First-principles data

1. hexagonal Cu1 N2 Ti4 Zn1 (space group P6̄m2): r2SCAN Ti 3d projected DOS at the Fermi level (states/eV per Ti atom) 0.75, Cu 3d projected DOS at the Fermi level (states/eV per Cu atom) 0.17, Zn 3d projected DOS at the Fermi level (states/eV per Zn atom) 0.022, N 2p projected DOS at the Fermi level (states/eV per N atom) 0.054
2. orthorhombic Au1 Si1 Y1 (space group Immm): HSE06 calculated energy gap 0.00 eV
3. tetragonal Cl1 Nd1 O1 (space group P4/nmm): r2SCAN (remark: 4f levels left out) ∂Eg/∂p -50.1 meV/GPa, calculated band gap volume deformation potential 4.13 eV, calculated logarithmic volume derivative of the minimum direct bandgap 3.96 eV, incompressibility K 82.5 GPa
4. tetragonal Nb1 O4 V1 (space group I4₁md): r2SCAN+U V quadrupolar coupling constant CQ (absolute value) 8.30 MHz, highest NQR transition frequency for V 1.73 MHz
5. tetragonal Cr1 Ni15 Zn4 (space group P4/mmm): r2SCAN average atomic basin volume of chromium from Bader analysis 9.6 Å3, average atomic basin volume of nickel from Bader analysis 11.2 Å3, average atomic basin volume of zinc from Bader analysis 10.4 Å3
6. cubic Al1 Fe1 Mn1 Ti1 (space group F4̄3m): r2SCAN bulk modulus B 112 GPa
7. Ti4Ta2Al3C3 (space group C2/c): r2SCAN DOS at EF 0.35 per eV per atom
8. orthorhombic Au1 Ga1 Nb1 Zn1 (space group Pmmm): r2SCAN DOS at EF 0.36 per eV per atom